Task: estimate the r²SCAN+rVV10 result for a beryllium-on-magnesium substitution in MgO$_{6}$Pt$_{3}$ (Cmmm) (1 of 4 replaced).
Answer: substitution energy E$_{sub}$ 2.37 eV

Q: What does PBEsol give for a hafnium-on-titanium substitution (site 2 of 4) in CCrN$_{4}$Ti$_{4}$ (R3m) (1 of 16 replaced)?
A: The substitution energy E$_{sub}$ is 0.41 eV.

Task: estimate the HSE06 result for a silver-on-palladium substitution (site 2 of 5) in HfIn$_{3}$Pd$_{12}$ (P4/mmm) (1 of 24 replaced) (remark: doubtful: it includes the strain energy of another functional's geometry).
Answer: substitution energy E$_{sub}$ 0.31 eV

Task: estimate the r²SCAN result for W substituting for Zr in AlB2-type ZrB2 (P6/mmm) (1 in 8).
Answer: substitution energy E$_{sub}$ 2.85 eV

Q: What does PBEsol give for Mn substituting for Mg (next to 4 Mg and 12 Zn) in Mg3IrZn8 (P3m1) (1 in 9)?
A: The substitution energy E$_{sub}$ is 0.48 eV.

Task: estimate the BEEF-vdW result for an aluminum-on-gallium substitution (site 3 of 4) in Ga$_{4}$InN$_{5}$ (Cm) (1 of 12 replaced) (remark: doubtful: it includes the strain energy of another functional's geometry).
Answer: substitution energy E$_{sub}$ -1.89 eV

Q: What does rev-vdW-DF2 give for Si substituting for Ge (site 1 of 3) in La2Pd3AgGe4 (C222) (1 in 12) (remark: doubtful: it includes the strain energy of another functional's geometry)?
A: The substitution energy E$_{sub}$ is -0.11 eV.

Task: estimate the PBEsol result for a gallium-on-germanium substitution (site 4 of 5) in Ge$_{15}$Si (Fmm2) (1 of 30 replaced).
Answer: substitution energy E$_{sub}$ 0.15 eV

Task: estimate the HSE06 result for an yttrium-on-bismuth substitution (site 2 of 2) in Bi$_{4}$GeTe$_{7}$ (P-3m1) (1 of 16 replaced) (remark: doubtful: it includes the strain energy of another functional's geometry).
Answer: substitution energy E$_{sub}$ -3.50 eV

Task: estimate the MACE-MPA-0+D3(BJ) (machine-learned potential) result for a beryllium-on-aluminum substitution (next to 1 N) in Al$_{6}$C$_{3}$N$_{2}$ (R-3m) (1 of 24 replaced).
Answer: substitution energy E$_{sub}$ 0.47 eV

Task: estimate the r²SCAN result for an indium-on-zinc substitution in MnNi$_{3}$Zn$_{2}$ (P4/mmm) (1 of 8 replaced).
Answer: substitution energy E$_{sub}$ 0.46 eV

Q: What does HSE06 give for a gold-on-molybdenum substitution in MoNTa (P4/nmm) (1 of 8 replaced)?
A: The substitution energy E$_{sub}$ is 2.68 eV.

Task: estimate the PET-MAD-S 1.6 (machine-learned potential) result for a thallium-on-cadmium substitution in CdMg$_{2}$Se$_{2}$Te (Cm) (1 of 6 replaced).
Answer: substitution energy E$_{sub}$ 1.35 eV

Task: estimate the r²SCAN+SOC result for a selenium-on-sulfur substitution in Ba$_{2}$BiCa$_{2}$SSb (I4mm) (1 of 5 replaced) (remark: doubtful: it includes the strain energy of another functional's geometry).
Answer: substitution energy E$_{sub}$ 0.77 eV

Task: estimate the r²SCAN result for an yttrium-on-titanium substitution in Se$_{4}$Ti$_{3}$ (P6$_{3}$/m) (1 of 12 replaced).
Answer: substitution energy E$_{sub}$ -0.72 eV

Task: estimate the GAM result for a silicon-on-gallium substitution (site 1 of 4) in AlGa$_{9}$Mg$_{2}$ (P4/mmm) (1 of 18 replaced) (remark: doubtful: it relaxed to a cell whose proportions differ from the given one's by over 8%).
Answer: substitution energy E$_{sub}$ 0.63 eV